According to r²SCAN, ZrNb2C2 [R-3m, No. 166] has a calculated density of 7.29 g/cm³, a signed distance to the hull of all other phases (positive above) of 3 meV atom⁻¹, a cohesive energy (E_coh) of 7.51 eV/atom and a DOS at the Fermi level of 0.23 per eV per atom.
According to HSE06+D3, ordered GaSb0.5As0.5 [I-42d, No. 122] has a calculated direct gap Eg^dir of 1.28 eV, a calculated fundamental gap including spin–orbit effects of 1.11 eV, a calculated density of 5.65 g/cm³ and a signed distance to the hull of all other phases (positive above) of 17 meV atom⁻¹. In the lab, GaSb0.5As0.5 (alloy, F-43m) shows a band gap of 0.81 eV.